When an O atom (bonded to 3 In and 1 Zn at 1.88 to 2.24 Å) in amorphous In-Zn oxide (In:Zn = 2:1) (defect-free, quenched sample 8) is calculated with r2SCAN with semicore states (remark: such values missed their lab check; a learned potential made the glass), the ¹⁷O quadrupolar coupling constant C_Q is -2.06 MHz.

When RuSi (Pm-3m) ((110)[001] shear test under a steady hydrostatic tensile preload of 2 GPa, otherwise free to deform, stress and strain zeroed after preloading) is calculated with DFT (r2SCAN) (remark: past the first instability in r2SCAN), the shear-induced dilatation at 35% shear strain is 7.5 %.

When the decomposition of surface-bound HCOOH to surface-bound CHOH and O on Mo(110) with 2.7 coadsorbed N(CH3)2 per nm² (lateral cell area: 1.12 nm²) is calculated with r2SCAN+rVV10//rev-vdW-DF2 (remark: the same calculation in rev-vdW-DF2 missed its lab check on clean surfaces' barriers; the barrier may be too high, as the path starts above the reactants' lowest state; any barrier to entering the layer is left out), the saddle-point energy with respect to the gaseous reactant is -1.40 eV.

When a Zn atom (in C2H5Zn; bonded to C, and to 3 Ru of the surface) of reacted ZnEt2 (split into C2H5Zn (on Ru) and C2H5 (on Ru)) on Ru(0001)-p(2×2)-O (θ = 1/4, hcp sites) (θ = 0.57 nm⁻²) is calculated with r2SCAN+rVV10 (remark: other products may be lower), the internuclear distance of the zinc-carbon bond is 1.95 Å, the closest Zn–Ru contact distance to the surface is 2.62 Å, the longest adsorbate–surface Zn–Ru bond is 2.69 Å and the height z (z = 0 at the top heavy atom of the adsorbate-free surface) is 1.0 Å.

We ran DFT (r2SCAN) on an O atom (bonded to 1 In and 3 Zn; 2.54 Å from the defect) at interstitial H (charge -1; as H on metal; nearest metals Zn at 1.7 Å, Zn at 1.8 Å, Zn at 1.9 Å, Zn at 2.4 Å and Ga at 3.1 Å) in amorphous In-Ga-Zn oxide (In:Ga:Zn = 1:3:6) (remark: not checked against measurements; a learned potential made the glass; usually not the lowest form at this charge; includes a lasting rearrangement of the glass; without the cell's charged background, about 0.2 eV higher per unit of positive charge; with the core hole its sign may differ) and found that its initial-state chemical shift of the O 1s binding energy from its mean in the defect-free film is -0.23 eV and its initial-state ΔBE(O 1s) vs. the same atom without the defect is -0.24 eV.

When a Nb atom (bonded to 5 O, and to O of the surface) of intact adsorbed Nb(OEt)5 on hydroxylated α-Al2O3 (0001) facet with bridge-bonded OH at a surface concentration of 15.3/nm² (θ = 0.73 nm⁻²) is calculated with r2SCAN ΔSCF on r2SCAN+rVV10 geometries (remark: not checked against measurements; less sure, as electrons probably drifted into a level that the hole pulls down; less sure for a transition metal in a compound), the core-level Nb 3d5/2 binding-energy shift (relative to Nb bonded to 5 O in gaseous Nb(OEt)5) is -0.63 eV and the final-state (screening) part of the Nb 3d5/2 shift (relative to Nb bonded to 5 O in gaseous Nb(OEt)5) is -0.97 eV.

We ran DFT (r2SCAN) on the recoil ejection of Ge from the surface of fluorinated rutile GeO2(110), with 5.6 terminal F and 5.6 bridging F per nm² (Ge given momentum along the outward surface normal, 4 Ge-O and 2 Ge-F bonds to the rest of the surface, Δz = 1.96 Å below the highest atom, 1.07 nm² cell, 0 K) and found that its mean Ge-O bond length between it and the substrate before the kick is 1.86 Å, its mean Ge-F bond length between it and the substrate before the kick is 1.92 Å, its q(Ge) of the kicked atom (Bader partitioning, before recoil) is 2.46 e, its mean Bader charge on the bonded F neighbors before the kick is -0.66 e and its mean Bader charge on the bonded O neighbors before the kick is -1.20 e.

When Mn on Ga's site next to a vacancy of N in wurtzite GaN (P63mc) (charge +3, spin 2, about Cs symmetry, nucleus: Ga with 4 N at 1.93 to 1.99 Å, 3.12 Å from the atom with the most spin, mean of 2 alike) is calculated with DD-PBE0 on HSE06 geometries, the nuclear quadrupole coupling constant (NQCC) of gallium-69 is 14.2 MHz and the spin density integrated over the atom's Voronoi cell is 0.009 electrons.

We ran rev-vdW-DF2 on an ordered monolayer of the carboxylic acid C19H38O2 (R-COOH → RCOO* + ½ H2, R = octadecyl) on uncoated beta-Mo2N(001) (remark: this kind of calculation missed its lab check; r2SCAN+rVV10's magnetism here may be an artefact) and found that its preferred areal density based on per-molecule energy (3.69 versus 5.54) is 5.54 molecules/nm².

When the band of the antisymmetric deformation of GeH3 bonded to Si (mixed with the antisymmetric deformation of GeH3 bonded to Ge; 2 modes per cell) at the reacting site after the step Ge2H6(g) → GeH3* + GeH3* (at the two atoms of one dimer (bare Si and bare Ge)) on otherwise H-terminated Si(001)-2×1 (A_cell = 2.4 nm²) is calculated with rev-vdW-DF2 (remark: not checked against measurements; the product may have lower forms), the IR intensity per cell with the field normal to the surface is 1.3 km/mol.

When the reaction Ir(EtCp)(cod)* + H* → Ir(cod)* + EtCpH* on Ir(211) (EtCpH: 1-ethylcyclopentadiene, cod: 1,5-cyclooctadiene) is calculated with r2SCAN+rVV10//rev-vdW-DF2 (remark: the same calculation in rev-vdW-DF2 missed its lab check; an adsorbate's ring lies on the surface, and has nearly left its metal; the saddle is only one stage's, and another may be higher; the barrier may be far too high, as the path may not begin at the reactant's lowest pose; DFT didn't follow the whole path), the ΔE‡ from the separately adsorbed reactants is 1.56 eV.

When a C atom (in C5H5MgO3; bonded to H and 2 C; C-C 1.34 to 1.49 Å) of the adsorbed product of the step O-Mg(C5H5)* + O3 → O-Mg(C5H5O3)* (earlier: MgCp2 binds at O-H and loses Cp as CpH) on hydroxylated α-cristobalite SiO2(101) (single silanols, 4.9 OH/nm²) (θ = 0.61 nm⁻²) is calculated with r2SCAN+rVV10 (remark: the product may have lower forms), the internuclear distance of the carbon-hydrogen bond is 1.08 Å and the height z (z = 0 at the top heavy atom of the adsorbate-free surface) is 2.9 Å.

We ran r2SCAN molecular dynamics on the recoil ejection of Hf from the surface of reconstructed m-HfO2(001) (initially bare) with 0.9 per nm² of O→2 F substitutions (Hf given momentum along the outward surface normal, 5 Hf-O and 1 Hf-F bonds to the rest of the surface, Δz = 1.20 Å below the highest atom, 1.06 nm² cell, 0 K) (remark: not checked against measurements; may be off, as the trajectory didn't conserve energy well) and found that its threshold kick energy for the Hf to escape as HfFO2 is 17.5 eV.

We ran ωB97M-V//ωB97X-D3(BJ) on the reactant complex of the gas-phase abstraction Ni(EtCp)2 + CH3 → Ni(cyclo[C(CH2CH2)CHCHCHCH])(EtCp) + CH4 (multiplicity: doublet) (remark: not checked against measurements) and found that its enthalpy change from the free reactants at 298 K is -25.7 kJ mol⁻¹.

We ran DFT (r2SCAN) on interstitial manganese in zinc blende BP (remark: this charge state isn't settled) and found that its Bader charge on Mn for defect charge state q = +1 is 0.59 e and its Bader charge on Mn for defect charge state q = 0 is 0.58 e.

We ran r2SCAN with semicore states on an O atom (bonded to 2 In and 1 Ga at 1.86 to 2.19 Å) in amorphous In-Ga oxide (In:Ga = 1:1) (defect-free, quenched sample 5) (remark: such values missed their lab check; a learned potential made the glass; the sign means little, as η is near 1) and found that its ¹⁷O quadrupolar coupling constant C_Q is -4.07 MHz.

When a surface N atom (bonded to H and 2 Si; 0.3 Å below the adsorbate-free surface's top heavy atom) beside reacted HfCp(NMe2)3 (split into C11H22HfN3 (on N and Si) and H (on N)) on clean (0001) surface of β-Si3N4 (θ = 0.67 nm⁻²) is calculated with r2SCAN+rVV10 (remark: the surface is metastable, as it has a lower form; other products may be lower), the internuclear distance of the nitrogen-hydrogen bond is 1.01 Å, the N-Si bond length (min) is 1.65 Å and the maximum N–Si bond length is 1.78 Å.

When S diffusion along the Σ5 (210)[001] symmetric tilt grain boundary in fcc Rh is calculated with RPBE (remark: the same calculation in r2SCAN missed its lab check), the relative stability of substitutional S (energy above the lowest-energy S state there) is 0.11 eV, the relative energy of the substitutional S–vacancy pair on Rh sites, referenced to the most stable S state there is 0.80 eV and the relative energy of the S interstitial or interstitialcy, referenced to the most stable S state there is 0.00 eV.

When Ag substituting for Ti at the (113) twin boundary in C54 TiSi2 (one solute atom per 0.72 nm², with a the shortest axis and c the longest) is calculated with DFT (PBEsol) (remark: not checked against measurements; may depend strongly on the coverage; the fracture surfaces are metastable), the solute-induced change in the work of separation per solute atom in the Rice-Wang model, solute staying where cleavage leaves it (negative = embrittling) is -0.52 eV.

When a C atom (in C8H13Pt; bonded to H, 2 C and Pt; one of 4 alike) of the adsorbed product of the step Pt(MeCp)Me3 → Pt(MeCp)Me2* + Me* on pristine copper (111) substrate (θ = 1.14 nm⁻²) is calculated with RPBE ΔSCF on r2SCAN+rVV10 geometries (remark: not checked against measurements; the product may have lower forms; the hole is probably overscreened in this small cell; a charge-transfer final state, so the main line may lie higher), the core-level C 1s binding-energy shift (relative to C bonded to H, 2 C and Pt in gaseous Pt(MeCp)Me3, C-C 1.43 Å, C-Pt 2.33 Å, after adding the adsorbate-free surface's work function) is -0.80 eV.

When the reaction ZrCpCl3* → ZrCl3* + (Cp)* on Si-terminated ZrSi2(021) (axes c < a < b) is calculated with rev-vdW-DF2 (remark: this method missed its lab check), the reaction barrier measured from the adsorbed reactant is 1.53 eV and the saddle-point energy with respect to the gaseous reactant is -0.02 eV.

We ran r2SCAN on HSE06 geometries on a sodium-on-magnesium substitution in B1 MgO (charge 0, spin 1/2, about Cs symmetry, nucleus: O with 5 Mg at 2.13 to 2.17 Å and 1 Na at 2.23 Å, with the most spin) (remark: HSE06, which gave the structure, may spread the hole too far; its structure isn't quite that of the measured centre) and found that its quadrupolar coupling constant χ of oxygen-17 is -5.17 MHz and its spin density integrated over the atom's Voronoi cell is 0.312 electrons.

We ran PBEsol on HSE06 geometries on N on O's site next to N on O's site in hexagonal La2O3 (P-3m1) (charge +1, spin 1/2, on the O site with 6 La at a mean 2.73 Å and the O site with 4 La at a mean 2.39 Å, about Cs symmetry, nucleus: La with 6 O at 2.33 to 2.73 Å and 1 N at 2.91 Å, 2.91 Å from the atom with the most spin, mean of 2 alike) (remark: this charge is never the stable one) and found that its spin density integrated over the atom's Voronoi cell is 0.009 electrons.

We ran ωB97X-D3(BJ) on TS(RhCl3 + N2H4 → Rh(NH2)2Cl3, gas-phase oxidative addition) (step 2 of 2 on the singlet surface) (remark: spin-contaminated) and found that its length of the N-N bond cleaved in the reaction is 2.11 Å, its Mayer bond index of the scissile N–N bond is 0.30, its rhodium–nitrogen distance of the shorter bond formed during the reaction is 1.83 Å, its rhodium–nitrogen Mayer bond order for the shorter bond formed during the reaction is 1.15, its internuclear distance R(Rh–N) for the longer bond formed on going from reactants to products is 2.08 Å and its MBO of the longer Rh–N bond formed by the reaction is 0.53.